Calculated properties

When Al1 Mg3 Pt4 (space group I4/mmm, no. 139) is calculated with SG4, the atomic volume is 15.0 Å³/atom.
When ordered GaAs0.75Sb0.25 (space group P-4m2, no. 115) is calculated with PET-OMAD-S (machine-learned potential), the atomic volume is 24.1 Å³/atom.
We ran DFT-PBEsol on In1 Li1 Ni1 Zr1 (space group P4/nmm, no. 129) and found that its C33 is 165.5 GPa, its C44 is 34.88 GPa, its VRH Poisson's ratio is 0.289, its polycrystalline longitudinal sound velocity is 4.473 km s⁻¹, its polycrystalline shear wave velocity is 2.436 km s⁻¹ and its ΘD (elastic) is 317.8 K.
When nickel (Ni) (space group Pm-3n, no. 223) is calculated with DFT-r2SCAN, the net spin moment is 0.68 Bohr magnetons per atom. When Ni (Fm-3m) is measured, the saturation moment per atom is 0.6 μB (bulk value).
We ran GW (G0W0 from r2SCAN) on C7H7NO3S (space group P-1) (at 4 GPa) and found that its calculated band gap Eg is 3.78 eV.
When N1 V4 (space group Pm-3m, no. 221) is calculated with LDA (VWN), the average DOS within approximately ±0.2 eV of the Fermi level is 1.276 states/eV per atom.
When Mn4 P3 (space group C2/m, no. 12) (at p = 9 GPa) is calculated with DFT-r2SCAN, the atomic volume is 11.9 Å³/atom.
When ordered Mg0.8Zn0.2S (space group R-3m, no. 166) (at the lattice parameters of Mg4ZnSe5) is calculated with DFT-r2SCAN, the E_onset (α = 10 μm⁻¹) is 3.545 eV, the reflectance (589 nm) is 18.99 %, the refractive index at 589 nm is 2.545, the extinction coefficient κ (λ = 589 nm) is 0.000, the refractive index at 193 nm is 1.997 and the extinction coefficient κ (λ = 193 nm) is 2.106.